Computed values

Ta2Ir2AlSb (No. 122), (110)-oriented surface, 4.3 Å film by DFT-PBEsol → electron work function 4.5 eV
Ti2ZrMoTe8, 2D sheet by mBEEF → electron work function 5.2 eV
PdAu, film with its surfaces parallel to the (100) planes, about 9 Å thick ({0001} on the underlying hexagonal axes), with Cu for the outermost Au by hybrid DFT (HSE06) → electron work function 4.9 eV
Ti2TaW2Mo4 (C2/m), (100) surface, 6.4 Å film by r2SCAN+SOC → electron work function 4.2 eV
Hf2RuAu6 (C2/m), (001) surface, 6.2 Å film by MVS → electron work function 4.6 eV
ScZr2Zn6 (P6/mmm), (10-10) surface, 6.4 Å film by hybrid DFT (HSE06) → electron work function 4.3 eV
AuAgIn4 (P4/mmm), (101) surface, 15.1 Å film by r2SCAN+SOC → electron work function 4.1 eV
Zr3RhPd2Al3 (No. 189), (10-10)-oriented surface, 6.2 Å film by DFT (r2SCAN) → electron work function 3.5 eV
Sc3Ga (No. 194), (10-10)-oriented surface, 10.7 Å film by DFT (LDA) → electron work function 3.4 eV
Zr2WVC4 (No. 160), (11-20)-oriented surface, 4.7 Å film by hybrid DFT (HSE06) → electron work function 3.8 eV
Fe8Al3 (No. 166), (10-11)-oriented surface, 10.3 Å film by DFT-PBEsol → electron work function 4.2 eV
triiron aluminide (No. 194), (10-11)-oriented surface, 9.0 Å film by MGGAC → electron work function 4.1 eV
Zr3Fe (No. 63), (100)-oriented surface, 6.5 Å film by hybrid DFT (HSE06) (remark: doubtful: the cells may be in different spin or electronic states, so their differences needn't come from the stated change) → electron work function 3.3 eV
B19 VPt, (001)-oriented surface, 19.0 Å film by r2SCAN+SOC → electron work function 5.1 eV
TaSnSSe3, Bi dopant on a Se site (next to 1 Sn and 2 Ta) in a sheet, 16.7% Bi by MS2 (remark: doubtful) → electron work function 5.0 eV
CaRhP (No. 198), (001)-oriented surface, 6.1 Å film by DFT (r2SCAN) → electron work function 3.6 eV
TiNb3CN3 (No. 160), (11-20)-oriented surface, 7.7 Å film by optB88-vdW → electron work function 3.9 eV
Ti2PdCu2Zn2 (R-3m), (10-11) surface, 3.6 Å film by HISS (remark: doubtful) → electron work function 3.5 eV
ordered Zr0.75Ti0.25As (No. 156), (11-20)-oriented surface, 3.7 Å film by DFT (r2SCAN) → electron work function 4.6 eV
AuCu (No. 141), (110)-oriented surface, 12.0 Å film by DFT-PBEsol → electron work function 4.8 eV
NbMoCo4 (P-3m1), (10-10) surface, 12.1 Å film by hybrid DFT (HSE06) (remark: doubtful) → electron work function 4.2 eV
Ti2VSn (No. 123), (110)-oriented surface, 4.7 Å film by DFT (LDA) → electron work function 4.8 eV
LaAg2Zn2 (I4/mmm), (100) surface, 8.5 Å film by DFT (LDA) → electron work function 3.8 eV
Ca2Mg4Zn (No. 166), (0001)-oriented surface, 7.4 Å film by DFT (LDA) (remark: doubtful) → electron work function 3.8 eV
Sc4HfCu5 (No. 123), (101)-oriented surface, 9.4 Å film by hybrid DFT (HSE06) → electron work function 3.6 eV
Mg3ZrPt2 (Pmc21), (110) surface, 11.2 Å film by r2SCAN+SOC → electron work function 3.9 eV
Hf3Ru2Pd (No. 123), (101)-oriented surface, 12.1 Å film by hybrid DFT (HSE06) → electron work function 3.6 eV
tetragonal Rh2CoSb, (100)-oriented surface, 3.9 Å film by DFT (r2SCAN) → electron work function 4.5 eV
Pt2Te (No. 194), (0001)-oriented surface, 13.0 Å film by DFT-PBEsol → electron work function 5.1 eV
Au3AgSn3 (No. 148), (10-11)-oriented surface, 12.9 Å film by vdW-DF3-opt1 → electron work function 4.4 eV
In8Al, film with its surfaces parallel to the (100) planes, about 10 Å thick, with Pb for the outermost In by WC → electron work function 3.8 eV
TaWMo2, film with its surfaces parallel to the (010) planes, about 9 Å thick (on the ordered crystal's own axes), with Ti for the outermost Mo by DFT (LDA) → electron work function 4.9 eV